- TiVMoCo (P4mm), (110) surface, 8.5 Å film: optB86b-vdW work function 4.57 eV
- Zr2Ge (zirconium germanide) (I4/mcm), (101) face, film 4.2 angstroms in thickness: GGA-PBEsol work function 3.73 eV
- (11-20)-oriented Zr4C2TeSe surface (P-6m2), film 8.7 angstroms in thickness: HSEsol work function 3.72 eV
- (110)-oriented intermetallic Pd2Au2Ag3 surface (C2/m), film 7.3 angstroms in thickness: r2SCAN+SOC work function 4.86 eV